Relaxed structures from a DFT study of SiH2Cl adsorbed on Si-terminated NbSi2(10-12) precovered with 3.9 N(CH3)2 per nm²

They can include metastable forms and reference structures, such as a clean host or a free molecule. Learned potentials proposed many of the starting structures, and made any amorphous part.

A slab (C12ClH38N6Nb27Si61), relaxed in rev-vdW-DF2 with the first 45 atoms held:
145
Lattice="14.3393 0 0 -4.658 10.7008 0 0 0 25" pbc="T T F"
Si 10.837 1.617 6
Si 6.56 2.243 6.037
Si -0.275 5.184 6
Si 9.787 5.81 6.037
Si 2.952 8.751 6
Si -1.325 9.377 6.037
Si 13.782 0.504 6.487
Si 2.67 4.071 6.487
Si 5.897 7.638 6.487
Nb 8.364 0.541 6.881
Si 4.105 1.081 6.863
Nb 11.592 4.108 6.881
Si 7.332 4.648 6.863
Nb 0.479 7.674 6.881
Si 10.559 8.215 6.863
Nb 0.284 2.986 7.313
Nb 3.511 6.553 7.313
Nb 6.738 10.12 7.313
Nb 1.702 0.082 7.744
Nb 4.929 3.648 7.744
Nb 8.156 7.215 7.744
Si 9.119 3.031 7.763
Si -1.993 6.598 7.763
Si 1.234 10.165 7.763
Si 12.238 1.901 8.138
Si 1.126 5.468 8.138
Si 4.353 9.035 8.138
Si 6.803 2.023 8.588
Si 2.526 2.649 8.626
Si 10.03 5.59 8.588
Si 5.753 6.216 8.626
Si -1.082 9.157 8.588
Si 8.981 9.783 8.626
Si 9.748 0.911 9.076
Si -1.364 4.478 9.076
Si 1.863 8.045 9.076
Nb 4.331 0.947 9.47
Si 0.071 1.487 9.451
Nb 7.558 4.514 9.47
Si 3.298 5.054 9.451
Nb 10.785 8.081 9.47
Si 6.525 8.621 9.451
Nb 10.589 3.393 9.901
Nb -0.523 6.96 9.901
Nb 2.704 10.526 9.901
Nb 12.018 0.497 10.299
Si 5.084 3.432 10.298
Si 8.329 7.016 10.343
Nb 4.119 7.617 10.283
Si -2.795 10.572 10.334
Nb 0.905 4.058 10.352
Si 8.222 2.28 10.704
Si 11.438 5.867 10.697
Si 0.343 9.411 10.694
Si 4.931 10.171 11.121
Si 2.788 2.452 11.171
Si 12.831 3.053 11.173
Si 1.736 6.635 11.17
Si 5.931 6.027 11.275
Si 9.128 9.531 11.293
Si 5.713 1.289 11.728
Si 8.959 4.9 11.7
Si -2.176 8.387 11.743
Nb 3.534 4.988 12.03
Nb 6.737 8.519 11.998
Si -0.692 5.388 12.091
Nb 0.314 1.377 12.22
Si 10.39 1.903 12.177
Si 2.562 9.018 12.213
Nb 6.568 3.769 12.351
Nb 3.329 0.194 12.453
Nb 9.839 7.309 12.453
Nb 11.199 4.404 12.849
Nb 0.097 7.928 12.784
Si 12.197 0.436 12.906
Nb 7.941 0.852 12.887
Si 4.37 7.443 12.901
Si 1.171 3.956 13.008
Si 4.207 2.769 13.142
Si -3.651 9.759 13.141
Si 7.247 6.322 13.361
Si 8.805 3.253 13.533
Si 5.205 9.985 13.505
Si -2.036 6.657 13.584
Si 0.949 10.249 13.579
Si -1.17 2.993 13.834
Si 1.777 6.262 13.871
H 0.542 1.163 14.07
Si 2.188 1.833 14.085
H 2.804 0.161 14.246
N 10.28 8.814 14.623
H 8.196 9.184 14.644
N 9.93 3.898 14.833
N 6.681 0.316 14.856
N 6.72 6.185 15.049
H 5.639 2.158 15.076
H 9.332 5.923 15.055
H 10.549 1.886 15.196
H 7.023 4.108 15.208
H -2.005 8.688 15.216
H 2.925 9.116 15.216
C 8.999 8.905 15.336
H 6.418 8.252 15.371
H 3.386 4.563 15.543
H 12.848 0.763 15.644
N -0.997 2.79 15.574
N 2.021 6.153 15.599
C 6.123 1.393 15.696
H 5.393 4.635 15.67
C 6.459 4.915 15.702
C 9.712 5.096 15.663
C -3.008 8.71 15.658
C 10.256 2.786 15.753
H -0.727 4.866 15.778
H 5.028 7.241 15.802
C 6.138 7.283 15.801
H 8.756 7.925 15.778
C 2.643 10.025 15.766
H 0.609 7.665 15.979
H 10.678 5.4 16.102
Cl 2.217 1.832 16.215
H -3.151 7.788 16.249
H 9.061 9.643 16.153
H 3.548 10.461 16.221
C 13.183 1.562 16.318
H 6.939 1.873 16.264
C 2.891 5.216 16.274
H -3.075 9.582 16.334
H 5.378 0.991 16.408
H 9.379 2.547 16.386
H 11.082 3.094 16.403
C -0.758 3.957 16.4
H 9.002 4.886 16.483
C 1.254 6.961 16.528
H 1.931 9.756 16.565
H -0.219 1.243 16.809
H 6.767 4.954 16.766
H 0.204 3.871 16.938
H 3.664 5.741 16.869
H 6.479 7.249 16.855
H 2.321 4.572 16.969
H 12.418 1.675 17.113
H -1.554 4.087 17.164
H 0.611 6.327 17.17
H 1.922 7.536 17.198

A slab (C12ClH38N6Nb27Si61), relaxed in rev-vdW-DF2 with the first 45 atoms held:
145
Lattice="14.3393 0 0 -4.658 10.7008 0 0 0 25" pbc="T T F"
Si 10.837 1.617 6
Si 6.56 2.243 6.037
Si -0.275 5.184 6
Si 9.787 5.81 6.037
Si 2.952 8.751 6
Si -1.325 9.377 6.037
Si 13.782 0.504 6.487
Si 2.67 4.071 6.487
Si 5.897 7.638 6.487
Nb 8.364 0.541 6.881
Si 4.105 1.081 6.863
Nb 11.592 4.108 6.881
Si 7.332 4.648 6.863
Nb 0.479 7.674 6.881
Si 10.559 8.215 6.863
Nb 0.284 2.986 7.313
Nb 3.511 6.553 7.313
Nb 6.738 10.12 7.313
Nb 1.702 0.082 7.744
Nb 4.929 3.648 7.744
Nb 8.156 7.215 7.744
Si 9.119 3.031 7.763
Si -1.993 6.598 7.763
Si 1.234 10.165 7.763
Si 12.238 1.901 8.138
Si 1.126 5.468 8.138
Si 4.353 9.035 8.138
Si 6.803 2.023 8.588
Si 2.526 2.649 8.626
Si 10.03 5.59 8.588
Si 5.753 6.216 8.626
Si -1.082 9.157 8.588
Si 8.981 9.783 8.626
Si 9.748 0.911 9.076
Si -1.364 4.478 9.076
Si 1.863 8.045 9.076
Nb 4.331 0.947 9.47
Si 0.071 1.487 9.451
Nb 7.558 4.514 9.47
Si 3.298 5.054 9.451
Nb 10.785 8.081 9.47
Si 6.525 8.621 9.451
Nb 10.589 3.393 9.901
Nb -0.523 6.96 9.901
Nb 2.704 10.526 9.901
Nb 11.997 0.493 10.3
Si 5.097 3.424 10.301
Nb 0.905 4.071 10.34
Si 8.305 6.985 10.298
Nb 4.116 7.628 10.285
Si -2.802 10.594 10.348
Si 8.211 2.282 10.721
Si 11.455 5.846 10.705
Si 0.329 9.41 10.737
Si 2.783 2.47 11.15
Si 12.845 3.071 11.154
Si 5.952 6.005 11.198
Si 1.707 6.64 11.19
Si 9.133 9.568 11.238
Si 4.94 10.18 11.186
Si 5.726 1.296 11.744
Si 8.93 4.872 11.723
Si -2.132 8.463 11.753
Nb 3.566 5.006 11.977
Nb 6.754 8.501 12.016
Nb 0.329 1.391 12.129
Si 10.395 1.889 12.166
Si -0.702 5.403 12.179
Si 2.524 9.007 12.206
Nb 9.792 7.314 12.334
Nb 6.572 3.779 12.382
Nb 3.297 0.255 12.487
Si 12.161 0.229 12.927
Nb 7.976 0.797 12.889
Nb 11.154 4.396 12.887
Si 4.367 7.482 12.865
Nb 0.128 7.907 12.907
Si 1.268 4.111 12.995
Si 4.198 2.79 13.118
Si 7.36 6.22 13.141
Si -3.901 9.787 13.294
Si 12.781 2.553 13.515
Si -2.252 6.754 13.502
Si 8.812 3.157 13.593
Si 0.917 10.317 13.567
Si 5.114 9.756 13.834
Si 2.198 6.461 13.888
H 0.496 1.319 13.977
Si 2.097 1.965 14.042
H 2.752 0.348 14.302
H 10.047 7.462 14.776
N 6.592 0.349 14.891
N 9.883 3.935 14.876
H 4.585 5.185 14.944
N -1.203 7.297 14.896
N 9.845 9.558 14.941
H 5.822 2.334 14.984
H -0.488 5.289 15.118
H 8.765 5.726 15.098
H -1.885 9.283 15.247
H 10.799 2.055 15.256
H 5.933 7.336 15.311
H 8.442 8.021 15.345
C 9.527 8.224 15.395
H 2.698 9.12 15.372
H -0.335 0.842 15.526
N 2.831 6.211 15.518
N 5.453 9.38 15.523
C 6.106 1.514 15.655
C 9.321 5.008 15.711
C -0.911 6.101 15.725
C 10.501 2.96 15.797
C 3.919 5.29 15.813
C -1.536 8.409 15.803
C 2.268 9.997 15.871
C 9.28 10.512 15.883
H 9.534 0.592 16.15
H 3.549 4.284 16.081
C 5.826 8.102 16.091
H 8.214 10.275 16.054
Cl 1.941 2.197 16.151
H 10.135 5.532 16.24
H -1.837 5.737 16.211
H 5.235 1.244 16.283
H 6.918 1.882 16.309
H 11.396 3.403 16.266
H 9.866 8.057 16.439
H -0.633 8.694 16.369
H 1.359 9.694 16.423
H 8.623 4.589 16.462
H -0.201 6.364 16.516
H 1.435 7.45 16.475
H -2.309 8.106 16.532
C 5.404 10.415 16.537
H 9.783 2.686 16.593
H 6.784 8.169 16.644
H 2.986 10.387 16.603
H 4.515 5.668 16.663
C 2.214 6.722 16.724
H 5.059 7.765 16.813
H 11.073 0.031 16.862
H -4.533 10.46 16.855
H 1.769 5.914 17.34
H 2.968 7.233 17.355
H 4.875 10.054 17.44

A slab (C12ClH38N6Nb27Si61), relaxed in rev-vdW-DF2 with the first 45 atoms held:
145
Lattice="14.3393 0 0 -4.658 10.7008 0 0 0 25" pbc="T T F"
Si 10.837 1.617 6
Si 6.56 2.243 6.037
Si -0.275 5.184 6
Si 9.787 5.81 6.037
Si 2.952 8.751 6
Si -1.325 9.377 6.037
Si 13.782 0.504 6.487
Si 2.67 4.071 6.487
Si 5.897 7.638 6.487
Nb 8.364 0.541 6.881
Si 4.105 1.081 6.863
Nb 11.592 4.108 6.881
Si 7.332 4.648 6.863
Nb 0.479 7.674 6.881
Si 10.559 8.215 6.863
Nb 0.284 2.986 7.313
Nb 3.511 6.553 7.313
Nb 6.738 10.12 7.313
Nb 1.702 0.082 7.744
Nb 4.929 3.648 7.744
Nb 8.156 7.215 7.744
Si 9.119 3.031 7.763
Si -1.993 6.598 7.763
Si 1.234 10.165 7.763
Si 12.238 1.901 8.138
Si 1.126 5.468 8.138
Si 4.353 9.035 8.138
Si 6.803 2.023 8.588
Si 2.526 2.649 8.626
Si 10.03 5.59 8.588
Si 5.753 6.216 8.626
Si -1.082 9.157 8.588
Si 8.981 9.783 8.626
Si 9.748 0.911 9.076
Si -1.364 4.478 9.076
Si 1.863 8.045 9.076
Nb 4.331 0.947 9.47
Si 0.071 1.487 9.451
Nb 7.558 4.514 9.47
Si 3.298 5.054 9.451
Nb 10.785 8.081 9.47
Si 6.525 8.621 9.451
Nb 10.589 3.393 9.901
Nb -0.523 6.96 9.901
Nb 2.704 10.526 9.901
Nb 12.002 0.502 10.298
Si 5.088 3.433 10.289
Si 8.318 7.021 10.309
Nb 4.116 7.62 10.286
Si -2.817 10.561 10.327
Nb 0.904 4.073 10.368
Si 8.22 2.284 10.71
Si 11.454 5.844 10.726
Si 0.339 9.41 10.718
Si 4.926 10.17 11.131
Si 2.771 2.458 11.173
Si 12.849 3.075 11.226
Si 1.715 6.629 11.195
Si 9.166 9.572 11.216
Si 5.954 6.045 11.275
Si 5.701 1.308 11.728
Si 8.981 4.889 11.725
Si -2.13 8.428 11.712
Nb 3.58 4.993 11.968
Nb 6.766 8.543 11.991
Nb 0.32 1.361 12.165
Si 10.395 1.888 12.184
Si -0.721 5.42 12.207
Si 2.516 9.037 12.193
Nb 6.557 3.781 12.342
Nb 3.313 0.213 12.411
Nb 9.812 7.339 12.372
Si 12.184 0.292 12.885
Nb 7.929 0.853 12.887
Nb 11.198 4.346 12.909
Si 4.321 7.468 12.897
Nb 0.115 7.937 12.877
Si 1.264 4.076 13.033
Si 4.152 2.798 13.159
Si -3.763 9.667 13.165
Si 7.4 6.315 13.253
Si 8.782 3.252 13.544
Si 5.113 9.881 13.522
Si -2.246 6.74 13.591
Si 0.91 10.301 13.579
Si 12.804 2.469 13.891
Si 2.106 6.324 13.862
H 0.555 1.175 14.008
Si 2.146 1.831 14.08
H 2.838 0.254 14.2
N 6.606 0.415 14.856
N 9.864 3.827 14.905
N 6.956 6.298 14.946
N -1.174 7.48 14.887
H 5.568 2.263 15.055
H 6.548 4.246 15.088
H 10.28 1.752 15.247
H -0.27 5.589 15.223
H 9.452 5.898 15.163
H 2.827 9.233 15.204
H -2.173 9.343 15.153
H 7.802 8.187 15.298
H 8.632 10.671 15.326
H 5.141 5.273 15.441
N 2.653 6.022 15.53
N 13.077 2.059 15.583
C 6.238 5.197 15.56
C 6.043 1.498 15.682
H 1.601 4.219 15.742
H 3.96 7.668 15.695
C -1.675 8.569 15.742
C 10.038 2.663 15.81
C 9.664 5.01 15.763
C -0.581 6.477 15.787
C 7.128 7.468 15.789
C 2.528 10.117 15.774
H 6.172 7.992 15.992
C 13.114 0.712 16.121
Cl 2.08 1.617 16.208
H -1.425 4.053 16.204
H 6.853 1.978 16.259
C 2.206 4.91 16.339
H 10.59 5.185 16.337
H 0.301 6.912 16.283
C 3.371 6.99 16.331
H -0.827 9.033 16.276
H 3.415 10.536 16.28
H 5.286 1.103 16.385
H 9.102 2.49 16.376
H 10.837 2.868 16.529
H 8.838 4.844 16.48
H -2.393 8.177 16.488
H 1.784 9.817 16.537
H 12.154 0.455 16.619
C -1.14 3.076 16.611
H 6.476 5.128 16.638
H -1.311 6.181 16.564
H 3.066 4.347 16.748
H 7.569 7.179 16.763
H 13.924 0.605 16.863
H -0.106 3.138 16.998
H 4.075 6.473 17.009
H 2.698 7.6 16.97
H 1.589 5.243 17.201
H 12.544 2.857 17.478

A slab (C12ClH38N6Nb27Si61), relaxed in rev-vdW-DF2 with the first 45 atoms held:
145
Lattice="14.3393 0 0 -4.658 10.7008 0 0 0 25" pbc="T T F"
Si 10.837 1.617 6
Si 6.56 2.243 6.037
Si -0.275 5.184 6
Si 9.787 5.81 6.037
Si 2.952 8.751 6
Si -1.325 9.377 6.037
Si 13.782 0.504 6.487
Si 2.67 4.071 6.487
Si 5.897 7.638 6.487
Nb 8.364 0.541 6.881
Si 4.105 1.081 6.863
Nb 11.592 4.108 6.881
Si 7.332 4.648 6.863
Nb 0.479 7.674 6.881
Si 10.559 8.215 6.863
Nb 0.284 2.986 7.313
Nb 3.511 6.553 7.313
Nb 6.738 10.12 7.313
Nb 1.702 0.082 7.744
Nb 4.929 3.648 7.744
Nb 8.156 7.215 7.744
Si 9.119 3.031 7.763
Si -1.993 6.598 7.763
Si 1.234 10.165 7.763
Si 12.238 1.901 8.138
Si 1.126 5.468 8.138
Si 4.353 9.035 8.138
Si 6.803 2.023 8.588
Si 2.526 2.649 8.626
Si 10.03 5.59 8.588
Si 5.753 6.216 8.626
Si -1.082 9.157 8.588
Si 8.981 9.783 8.626
Si 9.748 0.911 9.076
Si -1.364 4.478 9.076
Si 1.863 8.045 9.076
Nb 4.331 0.947 9.47
Si 0.071 1.487 9.451
Nb 7.558 4.514 9.47
Si 3.298 5.054 9.451
Nb 10.785 8.081 9.47
Si 6.525 8.621 9.451
Nb 10.589 3.393 9.901
Nb -0.523 6.96 9.901
Nb 2.704 10.526 9.901
Nb 12.015 0.496 10.296
Si 5.077 3.421 10.294
Nb 0.888 4.068 10.29
Si 8.325 7.02 10.332
Nb 4.115 7.627 10.284
Si -2.794 10.572 10.311
Si 8.227 2.286 10.701
Si 11.435 5.852 10.744
Si 0.333 9.416 10.714
Si 4.935 10.181 11.121
Si 2.704 2.434 11.222
Si 12.813 3.068 11.199
Si 5.921 6.018 11.249
Si 1.733 6.621 11.183
Si 9.182 9.58 11.283
Si 5.714 1.319 11.713
Si 8.967 4.897 11.767
Si -2.167 8.44 11.771
Nb 0.297 1.412 12.011
Nb 3.546 4.931 12.006
Nb 6.753 8.531 11.971
Si 10.418 1.877 12.17
Si -0.715 5.448 12.189
Si 2.541 9.007 12.179
Nb 6.555 3.76 12.342
Nb 3.364 0.214 12.377
Nb 9.751 7.353 12.496
Si 12.261 0.399 12.907
Nb 7.948 0.833 12.863
Si 1.132 3.924 12.867
Nb 11.228 4.358 12.927
Si 4.353 7.429 12.907
Nb 0.117 7.916 12.872
Si 4.141 2.647 13.147
Si -3.63 9.926 13.192
Si 7.28 6.29 13.262
Si 8.823 3.188 13.529
Si 5.178 9.919 13.498
Si -2.268 6.78 13.622
Si 0.966 10.301 13.553
Si 1.945 6.152 13.841
Si -1.067 2.909 13.891
H 9.066 7.438 14.349
N 6.696 0.358 14.852
N 9.912 3.706 14.901
H 6.577 4.079 14.931
N 6.769 6.171 14.944
N -1.115 7.523 14.866
Si 9.52 8.869 14.868
H 0.935 1.219 15.116
H 10.652 1.705 15.088
H 5.596 2.157 15.104
H -1.762 9.555 15.057
H 2.296 3.538 15.177
H 2.991 9.194 15.156
H 8.265 9.608 15.175
H -0.477 5.541 15.304
H 9.186 5.663 15.29
H 6.874 8.236 15.346
H 5.083 4.951 15.383
C 6.185 4.959 15.476
N 2.379 5.629 15.479
N -0.591 2.605 15.561
C 6.157 1.431 15.703
C 10.216 2.498 15.709
C -1.288 8.764 15.653
C 2.664 10.062 15.741
C 9.568 4.796 15.831
C -0.709 6.478 15.826
C 6.449 7.319 15.769
H 5.352 7.477 15.84
C 0.346 1.576 15.973
C 2.475 4.273 15.973
H -0.289 9.123 15.956
H 6.985 1.952 16.215
H 9.293 2.112 16.181
H 2.458 7.603 16.195
H 3.546 10.503 16.236
H -0.176 0.71 16.426
H 3.474 4.065 16.41
H 12.473 4.059 16.382
H 10.467 5.1 16.392
H 0.182 6.811 16.373
H 5.474 1.014 16.469
H 10.915 2.757 16.509
H 6.454 4.828 16.544
C 2.637 6.581 16.541
H 1.946 9.737 16.519
H 8.803 4.465 16.559
H -1.522 6.303 16.554
H -1.885 8.573 16.555
H 1.048 1.968 16.733
C -1.123 3.32 16.703
H 1.73 4.103 16.775
H 6.846 7.185 16.794
Cl 10.033 8.214 16.823
H 3.683 6.51 16.901
H -0.318 3.857 17.243
H 12.748 2.631 17.433
H 1.985 6.392 17.419

A slab (C12ClH38N6Nb27Si61), relaxed in rev-vdW-DF2 with the first 45 atoms held:
145
Lattice="14.3393 0 0 -4.658 10.7008 0 0 0 25" pbc="T T F"
Si 10.837 1.617 6
Si 6.56 2.243 6.037
Si -0.275 5.184 6
Si 9.787 5.81 6.037
Si 2.952 8.751 6
Si -1.325 9.377 6.037
Si 13.782 0.504 6.487
Si 2.67 4.071 6.487
Si 5.897 7.638 6.487
Nb 8.364 0.541 6.881
Si 4.105 1.081 6.863
Nb 11.592 4.108 6.881
Si 7.332 4.648 6.863
Nb 0.479 7.674 6.881
Si 10.559 8.215 6.863
Nb 0.284 2.986 7.313
Nb 3.511 6.553 7.313
Nb 6.738 10.12 7.313
Nb 1.702 0.082 7.744
Nb 4.929 3.648 7.744
Nb 8.156 7.215 7.744
Si 9.119 3.031 7.763
Si -1.993 6.598 7.763
Si 1.234 10.165 7.763
Si 12.238 1.901 8.138
Si 1.126 5.468 8.138
Si 4.353 9.035 8.138
Si 6.803 2.023 8.588
Si 2.526 2.649 8.626
Si 10.03 5.59 8.588
Si 5.753 6.216 8.626
Si -1.082 9.157 8.588
Si 8.981 9.783 8.626
Si 9.748 0.911 9.076
Si -1.364 4.478 9.076
Si 1.863 8.045 9.076
Nb 4.331 0.947 9.47
Si 0.071 1.487 9.451
Nb 7.558 4.514 9.47
Si 3.298 5.054 9.451
Nb 10.785 8.081 9.47
Si 6.525 8.621 9.451
Nb 10.589 3.393 9.901
Nb -0.523 6.96 9.901
Nb 2.704 10.526 9.901
Nb 12.012 0.495 10.306
Si 5.089 3.433 10.303
Nb 0.9 4.063 10.342
Si 8.316 6.995 10.329
Nb 4.121 7.631 10.291
Si -2.801 10.572 10.333
Si 8.218 2.282 10.722
Si 11.442 5.866 10.696
Si 0.342 9.412 10.7
Si 2.774 2.451 11.165
Si 12.825 3.046 11.18
Si 5.943 6.018 11.208
Si 1.726 6.635 11.169
Si 4.942 10.206 11.199
Si 9.121 9.535 11.289
Si 5.737 1.304 11.742
Si 8.941 4.91 11.704
Si -2.17 8.391 11.755
Nb 3.535 4.994 12.017
Nb 6.737 8.506 12.013
Si -0.698 5.391 12.101
Nb 0.328 1.395 12.212
Si 10.383 1.909 12.201
Si 2.55 9.017 12.213
Nb 3.326 0.194 12.445
Nb 6.565 3.799 12.379
Nb 9.838 7.309 12.428
Nb 0.11 7.932 12.803
Si 12.168 0.39 12.916
Nb 7.979 0.82 12.896
Nb 11.187 4.43 12.855
Si 4.34 7.466 12.888
Si 1.192 4.011 12.997
Si 4.184 2.772 13.134
Si -3.679 9.766 13.134
Si 7.316 6.221 13.176
Si 8.791 3.236 13.569
Si -2.033 6.66 13.607
Si 0.943 10.296 13.556
Si -1.123 3.053 13.816
Si 5.126 9.735 13.832
Si 1.948 6.375 13.872
H 0.527 1.173 14.065
Si 2.187 1.833 14.086
H 2.81 0.188 14.248
N 10.214 8.813 14.604
H 8.105 9.137 14.618
N 9.877 4.012 14.827
N 6.623 0.331 14.872
H 5.803 2.296 14.992
H 9.083 5.976 14.958
H 10.726 2.123 15.236
H 5.519 7.142 15.217
H -2.075 8.697 15.216
H 4.092 5.003 15.256
C 8.929 8.927 15.309
H 2.72 9.089 15.328
N 5.512 9.239 15.488
N -0.916 2.893 15.557
C 9.435 5.173 15.616
N 2.369 6.181 15.559
C -3.082 8.718 15.65
H 12.893 0.88 15.673
C 6.129 1.483 15.653
H -0.557 4.962 15.706
C 10.337 2.991 15.781
H 8.713 7.976 15.824
C 2.372 9.994 15.843
C 5.597 7.895 16.013
C 3.392 5.28 16.06
H 8.982 9.719 16.076
H 10.138 0.521 16.181
Cl 2.209 1.837 16.215
H 10.292 5.552 16.2
H 0.747 7.362 16.189
H -3.226 7.801 16.245
H 5.288 1.188 16.307
C 13.208 1.697 16.335
H 6.952 1.871 16.279
C -0.621 4.07 16.349
H 8.618 4.894 16.31
H -3.155 9.595 16.32
H 9.505 2.673 16.44
H 11.137 3.411 16.403
H 2.951 4.352 16.464
H 6.556 7.73 16.545
H 1.516 9.73 16.49
C 5.698 10.213 16.544
H 3.181 10.385 16.476
C 1.569 6.77 16.619
H 4.783 7.714 16.742
H -0.222 1.384 16.878
H 0.344 3.952 16.877
H 3.969 5.758 16.872
H 6.735 10.193 16.933
H 12.41 1.848 17.091
H -1.401 4.256 17.118
H 1.134 5.993 17.275
H 2.185 7.432 17.259
H 5.032 10.003 17.405

A slab (C12H36N6Nb27Si60), relaxed in rev-vdW-DF2 with the first 45 atoms held:
141
Lattice="14.3393 0 0 -4.658 10.7008 0 0 0 25" pbc="T T F"
Si 10.837 1.617 6
Si 6.56 2.243 6.037
Si -0.275 5.184 6
Si 9.787 5.81 6.037
Si 2.952 8.751 6
Si -1.325 9.377 6.037
Si 13.782 0.504 6.487
Si 2.67 4.071 6.487
Si 5.897 7.638 6.487
Nb 8.364 0.541 6.881
Si 4.105 1.081 6.863
Nb 11.592 4.108 6.881
Si 7.332 4.648 6.863
Nb 0.479 7.674 6.881
Si 10.559 8.215 6.863
Nb 0.284 2.986 7.313
Nb 3.511 6.553 7.313
Nb 6.738 10.12 7.313
Nb 1.702 0.082 7.744
Nb 4.929 3.648 7.744
Nb 8.156 7.215 7.744
Si 9.119 3.031 7.763
Si -1.993 6.598 7.763
Si 1.234 10.165 7.763
Si 12.238 1.901 8.138
Si 1.126 5.468 8.138
Si 4.353 9.035 8.138
Si 6.803 2.023 8.588
Si 2.526 2.649 8.626
Si 10.03 5.59 8.588
Si 5.753 6.216 8.626
Si -1.082 9.157 8.588
Si 8.981 9.783 8.626
Si 9.748 0.911 9.076
Si -1.364 4.478 9.076
Si 1.863 8.045 9.076
Nb 4.331 0.947 9.47
Si 0.071 1.487 9.451
Nb 7.558 4.514 9.47
Si 3.298 5.054 9.451
Nb 10.785 8.081 9.47
Si 6.525 8.621 9.451
Nb 10.589 3.393 9.901
Nb -0.523 6.96 9.901
Nb 2.704 10.526 9.901
Nb 12.004 0.504 10.3
Si 5.073 3.422 10.3
Nb 0.889 4.071 10.306
Si 8.32 7.016 10.311
Nb 4.118 7.63 10.295
Si -2.799 10.554 10.309
Si 8.226 2.286 10.71
Si 11.451 5.848 10.726
Si 0.33 9.42 10.724
Si 4.935 10.184 11.135
Si 2.705 2.443 11.226
Si 12.828 3.061 11.198
Si 1.728 6.623 11.196
Si 9.177 9.584 11.215
Si 5.932 6.042 11.299
Si 5.704 1.324 11.721
Si 8.977 4.898 11.749
Si -2.142 8.457 11.738
Nb 0.315 1.383 12.016
Nb 3.555 4.943 12.004
Nb 6.783 8.55 11.982
Si 10.409 1.881 12.185
Si -0.72 5.449 12.193
Si 2.524 9.024 12.192
Nb 6.553 3.778 12.347
Nb 3.326 0.225 12.388
Nb 9.811 7.365 12.378
Si 12.243 0.336 12.902
Nb 7.941 0.842 12.882
Si 1.101 3.882 12.908
Nb 11.219 4.353 12.908
Si 4.333 7.421 12.921
Nb 0.114 7.933 12.886
Si -3.74 9.787 13.149
Si 4.135 2.672 13.156
Si 7.402 6.333 13.255
Si 8.801 3.228 13.55
Si 5.106 9.842 13.516
Si -2.284 6.775 13.591
Si 0.92 10.32 13.579
Si 13.035 2.604 13.846
Si 1.892 6.088 13.822
N 6.665 0.382 14.86
N 9.911 3.79 14.899
N 6.958 6.312 14.949
N -1.189 7.526 14.869
H 6.468 4.276 15.05
H -2.009 9.488 15.01
H 5.668 2.244 15.084
H 13.907 0.158 15.226
H 10.46 1.739 15.172
H 9.398 5.831 15.205
H 2.849 9.173 15.178
H 2.022 3.584 15.345
H -0.414 5.597 15.289
H 7.672 8.258 15.299
H 5.116 5.363 15.444
N 2.479 5.644 15.442
N 13.387 2.18 15.522
C 6.208 5.228 15.548
C 6.159 1.48 15.699
C -1.633 8.687 15.659
C 10.168 2.614 15.766
C 9.653 4.939 15.784
C -0.695 6.514 15.82
H 3.494 7.456 15.796
C 7.029 7.503 15.776
C 2.572 10.058 15.76
H 6.03 7.963 15.933
C -0.371 0.939 15.995
C 2.464 4.321 16.031
H 6.999 1.949 16.241
H -1.57 4.056 16.228
H -0.774 9.085 16.229
H 0.699 1.058 16.269
H 9.256 2.364 16.342
H 3.489 3.976 16.284
H 3.471 10.453 16.263
H 5.425 1.102 16.437
H 10.566 5.147 16.368
C 2.983 6.654 16.352
H 0.187 6.903 16.351
H -2.432 8.398 16.369
H 10.965 2.847 16.479
H 8.832 4.718 16.493
H 1.829 9.763 16.526
C -1.019 3.173 16.575
H 6.456 5.123 16.623
H -1.478 6.275 16.567
H 7.448 7.255 16.771
H 13.426 0.583 16.893
H -0.014 3.498 16.905
H 1.873 4.309 16.969
H 3.723 6.211 17.041
H 2.191 7.117 16.977
H 12.807 2.765 17.469
